Calculated properties

Pd$_3$Rb$_2$Se$_4$ [No. 70], (010) slab, 11.1 Å film | r2SCAN | surface formation energy: 0.8 J/m^2
BeNaAs [No. 194] | r2SCAN | unit-cell parameter a: 3.817 angstrom | c: 8.865 angstrom [measured: a = 3.82, c = 8.948 Å (Ni2In type, X-ray diffraction)]
HfZrMo4 [F-43m] | LDA | DOS within ~0.4 eV of E$_F$: 0.605 states/eV per atom
Ge3C2 [Cm] | PBE | DOS within ~0.4 eV of E$_F$: 0.103 states/eV per atom
ordered In$_{0.5}$Ga$_{0.5}$Se [No. 164] | PBE+D3(BJ) | unit-cell parameter a: 3.894 angstrom | c: 16.41 angstrom | ρ$_{calc}$: 5.279 g cm⁻³ | average nearest-neighbor distance: 2.572 angstrom | mean interlayer distance: 8.203 angstrom
alpha-CrSr$_2$O$_4$, (001) slab, 6.3 Å film | PBEsol | surface formation energy: 0.7 J/m^2
ordered MoSe$_{0.5}$Te$_{1.5}$ [No. 31], isolated sheet, 2 layers | vdW-DF-C09 (remark: doubtful) | ionization energy: 4.6 eV
Al$_6$P$_2$As$_3$Sb [No. 8] | PBEsol | hole eff. mass (directional harmonic avg.): 0.320 m_0